First-principles data

- ordered Hg0.125Zn0.875Se [P3m1, no. 156]: HSE06 calculated electronic band gap 1.35 eV
- SnMgSe2 [P63mc]: TASK calculated electronic band gap 1.93 eV
- Hg2Cd2PbSe5 [I-4m2, no. 119]: HSE06 calculated electronic band gap 0.90 eV
- CdKAs [P4/nmm, no. 129]: HSE06 calculated electronic band gap 0.89 eV